First-principles data

Task: estimate the RPBE//rev-vdW-DF2 result for the loss of one H atom from adsorbed CH$_3$OH to the Ru(0001) surface, leaving CH$_3$O* and H*, at a CH$_2$CHCH$_2$ precoverage of 2.9 per nm² (1.02 nm² surface supercell) (remark: it binds differently on the clean surface).
Answer: transition-state destabilization relative to the clean surface, both energies referenced to the gas (positive = less stable) 0.25 eV

Task: estimate the optB88-vdW//rev-vdW-DF2 result for H$_2$O$_2$* decomposition to 2 OH* on the (111) surface of rhodium already carrying 1.9 cyclopentadienyl (Cp) groups per square nanometer (1.57 nm² surface supercell) (remark: the same calculation in rev-vdW-DF2 missed its lab check on clean surfaces' barriers; the clean surface's value is doubtful; the clean surface's cell may differ in width).
Answer: transition-state destabilization relative to the clean surface, both energies referenced to the gas (positive = less stable) -0.13 eV